Computed values

ordered Ge0.125Si0.875 [R3m, No. 160], in the SnSi7 lattice / GFN1-xTB (tight binding) / theoretical lowest direct bandgap: 1.088 eV
RbNa2CuO2 [I4/mmm] / GAM (remark: doubtful: it relaxed to a cell whose proportions differ from the given one's by over 8%) / theoretical lowest direct bandgap: 1.765 eV
Cs2MgCdBr6 [Fm-3m] / DFT (LDA) / theoretical lowest direct bandgap: 1.105 eV
ordered Ba0.5Sr0.5SeO3 [R-3, No. 148] / SCAN+rVV10 / theoretical lowest direct bandgap: 4.886 eV
Pb2Sn2HgS5 [Cm, No. 8], +0.75% (010) biaxial strain / DFT (r2SCAN) / theoretical lowest direct bandgap: 0.817 eV
YScIn2N4 [P4/mmm, No. 123], +1.2% (001) biaxial strain / revM11 / theoretical lowest direct bandgap: 5.981 eV
ordered In0.4Ga0.4Al0.2N [R3m, No. 160] / DFT (LDA) / theoretical lowest direct bandgap: 0.599 eV
HfOTe [P4/nmm, No. 129] / B1WC / theoretical lowest direct bandgap: 2.089 eV